Calculated properties

| Formula | Space group | System | Method | Remark | Result |
|---|---|---|---|---|---|
| otherwise hydrogen-terminated Si(110) surface | - | reaction BCl3(g) → BCl2* + Cl* (dissociative adsorption) at two bonded surface atoms (bare Si and bare Si), slab model with a 1.25 nm² lateral cell | transition-state theory on r2SCAN+rVV10 | this method missed its lab check on barriers; a barrierless path may exist | log10 of the rate constant of crossing the barrier in s⁻¹ (from the adsorbed state, 800 °C) 11.9; log10 of the rate constant of crossing the barrier in s⁻¹ (from the adsorbed state, 1000 °C) 12.0 |
| Au on free-standing pristine 1L 1H-WSe2 under +6% biaxial strain (tensile) | - | - | r2SCAN+rVV10 | not checked against measurements | barrier to pass through the sheet from where it lands 1.18 eV |
| elementary step CCCHCHO* + O* → CCCHCO* + OH* on Cu(111) | - | - | r2SCAN+rVV10//rev-vdW-DF2 | the same calculation in rev-vdW-DF2 missed its lab check | activation barrier from the separately adsorbed reactants 1.47 eV |
| orthorhombic Hf0.5Zr0.5O2(100) on amorphous SiO2 | - | Hf atom (bonded to 1 H at 1.98 Å and 7 O at 2.06 to 2.26 Å; bonded to the added H; 4.0 Å into the orthorhombic Hf0.5Zr0.5O2 from the interface) at interstitial H (charge -1; 4.1 Å into the orthorhombic Hf0.5Zr0.5O2 from the interface) in a stack | HSE06 hybrid DFT | one small model of the interface; the alloy is an ordered stand-in | intrinsic-atomic-orbital (IAO) charge of Hf (ground state) 1.41 e |
| In-Ga-Zn oxide (amorphous, 3:1:2 metal atomic ratio) | - | O atom (bonded to 1 In, 1 Ga and 1 Zn; 2.87 Å from the defect) at an O vacancy holding one H (charge +1; as H on metal; the missing O was bonded to 1 In and 3 Zn; nearest metals Zn at 2.0 Å, In at 2.1 Å, Zn at 2.4 Å, Zn at 2.5 Å and Zn at 3.4 Å) | r2SCAN meta-GGA | not checked against measurements; a learned potential made the glass; without the cell's charged background, about 0.2 eV higher per unit of positive charge; with the core hole its sign may differ | initial-state O 1s binding-energy shift (relative to its element's mean in the defect-free film) 0.15 eV; initial-state O 1s binding-energy shift (relative to the same atom without the defect) 0.23 eV |
| HfNiGa | P-62m | r2SCAN-optimized geometry | r2SCAN with spin–orbit coupling + Boltzmann transport with a constant relaxation time | the same calculation in r2SCAN missed its lab check on Hall coefficients for a constant mean free path; may not be converged; so anisotropic that a polycrystal's value can lie far from the mean; numerically unsure, as it hardly conducts in one direction | ordinary weak-field Hall coefficient at 295 K (negative if electron-like) (field along a) 0.458 ×10⁻¹⁰ m³/C; ordinary weak-field Hall coefficient at 295 K (negative if electron-like) (field along c) 28.3 ×10⁻¹⁰ m³/C; ordinary weak-field Hall coefficient at 295 K (negative if electron-like) (averaged over directions) 9.75 ×10⁻¹⁰ m³/C |
| one Sc adatom on free-standing graphene with a ring vacancy, i.e. six atoms of one hexagon missing | - | as adsorbed | r2SCAN+rVV10 | this method missed its lab check | distance from the sheet's mid-plane 0.00 Å |
| gas-phase reaction TiCl3(NC4H8) → TiCl3 + NC4H8 | - | NC4H8: pyrrolidino | PBE0-D3(BJ) | - | Ti-N distance to the leaving ligand in the reactant 1.820 Å; total Wiberg-Mayer bond order to the leaving ligand 1.24; relaxed force constant of the bond that breaks 395 N/m; Bader charge on the leaving ligand in the reactant -0.29 e; electronic dissociation energy to unrelaxed fragments 328 kJ/mol |
| the reaction SiH4* → SiH3* + H* on Mo(110) precovered with 3.6 Br per nm² | - | 1.12 nm² cell | rev-vdW-DF2 | - | Si-H distance in the transition state (breaking bond) 1.90 Å; magnitude of the transition state's imaginary frequency (rigid slab) 370 cm-1; net Bader charge on the adsorbate in the transition state -0.68 e; zero-point correction to the forward barrier -0.02 eV |
| (100) crystal plane of beta-phase ZrF4, as a surface | - | reaction ZrCl* + F* + SiCl4(g) → ZrCl2* + SiFCl3(g) at a top Zr atom (originally bonded to 6 F), periodic surface cell, 1.54 nm² in area | r2SCAN+rVV10 | not checked against measurements | reaction energy of the ligand's uptake -0.20 eV |
| H_O in low-density a-InGaZnO4 (4.75 g/cm³) | - | - | DD-PBE0 | a learned potential made the glass; not checked against measurements; leaves out levels buried in the valence band; some of its traps are shallow in r2SCAN, and may ionise in a larger cell | standard deviation over sites of the filled Kohn-Sham defect level (charge -1) 0.47 eV |
| gas-phase dissociative ionization e⁻ + TiEtCl2 → TiEtCl + Cl⁺ + 2 e⁻ | - | - | PBE0-D3(BJ)//ωB97X-D3(BJ) | not checked against measurements | thermochemical threshold energy at 0 K 17.77 eV |
| an extra N atom in amorphous MoN | - | mean over cells | r2SCAN on a learned potential's geometries | a learned potential made the glass; too high, as those sites weren't relaxed in DFT | median energy of its other sites above the most stable 3.16 eV |
| In-Ga-Zn oxide (amorphous, 1:1:4 metal atomic ratio) | - | Zn atom (neighbours O at 1.91, 1.99 and 2.06 Å; H at 1.69 Å; nearest metal Zn at 2.89 Å; 1.69 Å from the defect) at an O vacancy holding one H (charge +1; as H on metal; the missing O was bonded to 1 In and 3 Zn; nearest metals Zn at 1.7 Å, Zn at 1.9 Å, In at 2.2 Å, Zn at 2.5 Å and Ga at 3.6 Å) | LAK on r2SCAN geometries | such values missed their lab check; a learned potential made the glass | quadrupole coupling C_Q of ⁶⁷Zn 35.9 MHz; field-gradient asymmetry η 0.27 |
| benzene adsorbed on amorphous HfO2 with 6.7 OH per nm² | - | coverage 0.84 per nm², intact | RPBE-D3//r2SCAN+rVV10 | not checked against measurements; one small patch, and a learned potential made the glass | adsorption energy (negative if bound) -0.77 eV |
| 12.5% Ce-substituted polar orthorhombic ZrO2 (Pca21) with layer-by-layer dopant filling of adjacent cation planes normal to a | - | zero stress, Zr28Ce4O64 supercell, homogeneous switching with the polar and spacer layers exchanging roles | DFT-LDA | the same calculation in r2SCAN+rVV10 missed its lab check; real films switch at far lower fields | intrinsic coercive field from the path's steepest slope (forward) 7.8 MV/cm; intrinsic coercive field from the path's steepest slope (backward) 7.9 MV/cm |
| isolated Se⁰–Cs⁰ atom pair | - | lowest-energy electronic solution found, vs. two non-interacting atoms | scalar-relativistic Hartree-Fock | not checked against measurements | interaction energy (0.3 Å apart) 10878.9 eV; interaction energy (0.35 Å apart) 7418.7 eV; interaction energy (0.4 Å apart) 5137.3 eV; interaction energy (0.45 Å apart) 3631.8 eV; interaction energy (0.5 Å apart) 2659.6 eV; interaction energy (0.6 Å apart) 1533.9 eV |
| the aqueous cleavage of the Si-N bond of Si(OH)3-NHSiH3 (a cluster model of silicon nitride) by water (helped by H2PO4⁻) | - | 3 further explicit waters, etchant at 1 mol/L, associative path | ωB97M-V/C-PCM//B3LYP-D4 | this method missed its lab check; the change with temperature is unreliable; ωB97M-V's Si-N barriers are far below those from measured etch rates | log10 of the Eyring rate per bond in s⁻¹ (80 °C, 1 mol/L of etchant) 3.0; log10 of the Eyring rate per bond in s⁻¹ (160 °C, 1 mol/L of etchant) 2.9 |
| HiPr-amd adsorbed on Co(0001) | - | HiPr-amd: N,N'-diisopropylacetamidine | detailed balance with unit sticking on optB88-vdW//rev-vdW-DF2 | the same calculation in rev-vdW-DF2 missed its lab check on binding energies | log10 of the desorption rate constant in s⁻¹ (200 °C) 4.3; log10 of the desorption rate constant in s⁻¹ (300 °C) 7.1; log10 of the desorption rate constant in s⁻¹ (400 °C) 9.1 |
| 3-layer stack of BN in Ab Ca Ab stacking | - | bottom-up stacking notation, uppercase anions | rev-vdW-DF2 with spin-orbit coupling | not checked against measurements | share of the conduction band minimum on layer 2 from the bottom 42 %; share of the conduction band minimum on layer 3 from the bottom 29 % |
| Ni2Si (dinickel silicide) | Pnma | Si interstitial | r2SCAN meta-GGA | a host atom left its site as it relaxed; may depend on the cell's size | relaxation volume (192-site supercell) 18.3 Å³; distance from the defect atom to the nearest Ni atom 2.04 Å; Bader charge of the Si defect atom 0.91 e |
| CH3CH2CH2CH2 adsorbed on the Al/Ni-terminated NiAl(110) surface | - | - | rev-vdW-DF2 | this method missed its lab check | formation energy (against CH4(g) and H2(g)) 2.64 eV |
| dissociation step *CH3OH → *CH3 + *OH on Cl/Rh(111) with 6.0 Cl atoms per nm² already on the surface | - | slab area 1.01 × 10⁻¹⁴ cm² per cell | harmonic transition-state theory on RPBE//rev-vdW-DF2 | - | log10 of the forward rate constant in s⁻¹ (200 °C) -8.8; log10 of the forward rate constant in s⁻¹ (300 °C) -5.2; log10 of the forward rate constant in s⁻¹ (400 °C) -2.6; log10 of the backward rate constant in s⁻¹ (300 °C, per site at unit coverages) -1.9; log10 of the reaction probability per collision from the gas (300 °C, if the layer doesn't block it) -22.4 |
| α-cristobalite SiO2(101) surface with 4.9 single silanol groups per nm² | - | surface O atom (bonded to Si, and to Hf of the adsorbate; 0.3 Å below the adsorbate-free surface's top heavy atom) beside the adsorbed product of the step O-Hf(C5H5)(NMe2)2* + H2O2 → O-Hf(C5H5)(NMe2)(OOH)* + HNMe2 (earlier: HfCp(NMe2)3 binds at O-H and loses NMe2 as HNMe2), surface coverage 0.61 nm⁻² | r2SCAN+rVV10 | the product may have lower forms | bond length O-Si 1.59 Å; bond length O-Hf (to the adsorbate) 1.99 Å |
| Cr(001)/P4mm-PbTiO3(001)/Cr(001) junction in short circuit | - | 17 cation planes with TiO2 outermost, Cr in the bcc structure strained to the film's in-plane cell, sharp-interface monodomain model | r2SCAN+rVV10 | not checked against measurements; carriers spilled into the film in r2SCAN+rVV10, so barriers and fields reflect a pinned band edge, not the interface | out-of-plane polarization in the film's middle as a share of the bulk's 88 % |
| amorphous In-Ga-Zn oxide (In:Ga:Zn = 2:1:3) | - | O atom (bonded to 3 In and 1 Ga; to 2 In and 1 Ga without the defect; 3.64 Å from the defect) at an O vacancy holding one H (charge -1; as H on metal; the missing O was bonded to 1 In, 2 Ga and 1 Zn; nearest metals Ga at 1.3 Å, In at 1.7 Å, Zn at 2.7 Å, Ga at 3.1 Å and Zn at 3.3 Å) | LAK on r2SCAN geometries | such values missed their lab check; a learned potential made the glass; metals trap two of the electrons, and in HSE06 such forms are almost never as stable as charge +1 | quadrupole coupling C_Q of ¹⁷O -2.34 MHz |
| atomic Si adsorbed on Ni/Si-terminated NiSi(010) (axes b < a < c) | - | - | rev-vdW-DF2 | this method missed its lab check | formation energy (against SiH4(g) and H2(g)) -0.50 eV |
| gaseous AlH2(NMe2) | - | name: (dimethylamido)dihydridoaluminium | PBE0-D3(BJ)//ωB97X-D3(BJ) | not checked against measurements | adiabatic ionization energy 7.99 eV |
| TiSi2 (titanium disilicide) | Fddd | off-center H on Si's site, cell axes in order of increasing length a, b, c | PBEsol + defect scattering theory | not checked against measurements | residual resistivity in the dilute limit (averaged over directions) 27.0 μΩ cm per at.% |
| reaction Ta((CH3)3CN)(N(CH3)2)3(NH2)* → Ta((CH3)3CN)(N(CH3)2)2(NH2)* + N(CH3)2* on N-terminated ε-TaN(10-11) | - | - | harmonic transition-state theory on RPBE//rev-vdW-DF2 | - | log10 of the forward rate constant in s⁻¹ (200 °C) 5.1; log10 of the forward rate constant in s⁻¹ (300 °C) 6.3; log10 of the forward rate constant in s⁻¹ (400 °C) 7.1; log10 of the backward rate constant in s⁻¹ (300 °C, per site at unit coverages) -1.6 |
| GaP (gallium(III) phosphide) | - | N-on-P substitution | r2SCAN with HSE06 band edges | a further charge may be stable | only stable charge 0.00 e |
| wurtzite Al0.75Sc0.25N containing 12.5 at.% indium relative to total cations | - | σ = 0, Al30Sc12In6N48 SQS (one configuration), lowest path found for P reversal of 48 f.u., no constraint on the path | GGA-PBEsol | not checked against measurements | switching barrier 76.4 meV per formula unit |